Calculated properties

## monoclinic In<sub>4</sub>GaAl<sub>3</sub>P<sub>8</sub> in No. 8, neutral phosphorus-on-indium antisite (P<sub>In</sub>) (site 2 of 3), 32-atom cell, from the pure elements
HSE results
remark: doubtful: it includes the strain energy of another functional's geometry
energy of formation: 2.61 eV

## triclinic Sr<sub>3</sub>Zn<sub>3</sub>Al in No. 2, neutral strontium-site vacancy (V<sub>Sr</sub>) (15-fold site), 28-atom cell, from the pure elements
r2SCAN+D4 results
energy of formation: 2.15 eV

## SrRh6SiAs3 in P-6m2, neutral As vacancy, 33-atom cell, from the pure elements
SevenNet-l3i5 (machine-learned potential) results
energy of formation: 1.90 eV

## trigonal ZrTiNb<sub>2</sub>N<sub>4</sub> in No. 156, neutral titanium-on-zirconium antisite (Ti<sub>Zr</sub>), 32-atom cell, from the pure elements
r²SCAN results
energy of formation: -0.05 eV